* orthorhombic LaMg2Pd [Cmcm]: r²SCAN density of electronic states at ε_F 0.52 per eV per atom
* AgZn3 [Cmcm]: r²SCAN density of electronic states at ε_F 0.21 per eV per atom
* tetragonal BaIn11 [I4_1/amd]: r²SCAN density of electronic states at ε_F 0.44 per eV per atom
* orthorhombic DyAsS [Pnma]: r²SCAN density of electronic states at ε_F 0.006 per eV per atom
* cubic Ti6GaSn [Pm-3]: r²SCAN density of electronic states at ε_F 0.87 per eV per atom
* orthorhombic La3Ru2Ge7 [Cmmm]: r²SCAN density of electronic states at ε_F 0.41 per eV per atom
* orthorhombic TaNb5W6 [Immm]: r²SCAN density of electronic states at ε_F 0.63 per eV per atom
* monoclinic Ti4Co2Zn5 [P2/m]: r²SCAN density of electronic states at ε_F 0.57 per eV per atom
* La2Pt15Au2 [R-3m]: r²SCAN density of electronic states at ε_F 0.71 per eV per atom
* BaCeZn2Si2 [P-3m1]: r²SCAN density of electronic states at ε_F 0.64 per eV per atom
* cubic ScHfCu4 [F-43m]: r²SCAN density of electronic states at ε_F 0.71 per eV per atom
* cubic ZrIr2Zn [Fm-3m]: r²SCAN density of electronic states at ε_F 0.075 per eV per atom
* tetragonal Co2ZnIn5 [P4_2/m]: r²SCAN density of electronic states at ε_F 0.095 per eV per atom
* hexagonal Sc6Sn2As [P-62m]: r²SCAN density of electronic states at ε_F 0.87 per eV per atom
* tetragonal CaNiGeN [P4/nmm]: r²SCAN density of electronic states at ε_F 0.26 per eV per atom
* YCo3GeB [P6/mmm]: r²SCAN density of electronic states at ε_F 0.32 per eV per atom
* orthorhombic Au2Zn3 [Cmcm]: r²SCAN density of electronic states at ε_F 0.22 per eV per atom
* hexagonal TiTe (titanium(II) telluride) [P6_3/mmc]: r²SCAN density of electronic states at ε_F 0.48 per eV per atom
* monoclinic La8Co3Ru [Cm]: r²SCAN density of electronic states at ε_F 0.78 per eV per atom
* orthorhombic Zr3RuN [Cmcm]: r²SCAN density of electronic states at ε_F 0.82 per eV per atom
* Co3Al4 [R-3m]: r²SCAN density of electronic states at ε_F 0.32 per eV per atom
* orthorhombic Ba3SnP3 [Pnma]: r²SCAN+rVV10 density of electronic states at ε_F 0.070 per eV per atom
* tetragonal Ti2Fe2Rh2InAl [P-4m2]: r²SCAN density of electronic states at ε_F 0.35 per eV per atom
* tetragonal YPt2B2C (yttrium platinum borocarbide) [I4/mmm]: r²SCAN density of electronic states at ε_F 0.37 per eV per atom
* orthorhombic Ca3Ga4Ge4 [Immm]: r²SCAN density of electronic states at ε_F 0.29 per eV per atom
* Sr2La2MgRu3O12 [P1]: r²SCAN density of electronic states at ε_F 0.058 per eV per atom
* monoclinic Sc4CTe2Se [P2/m]: r²SCAN density of electronic states at ε_F 0.39 per eV per atom
* tetragonal ScNiRh4In2 [P4/mmm]: r²SCAN density of electronic states at ε_F 0.27 per eV per atom
* monoclinic V2S3 (divanadium trisulfide) [P2_1/c]: r²SCAN density of electronic states at ε_F 0.26 per eV per atom
* orthorhombic LaGa4 [Imma]: r²SCAN density of electronic states at ε_F 0.42 per eV per atom
* rhombohedral Sr2Ni7 [R-3m]: r²SCAN density of electronic states at ε_F 0.73 per eV per atom
* tetragonal Ta2Pt9In [P4/mmm]: r²SCAN density of electronic states at ε_F 0.57 per eV per atom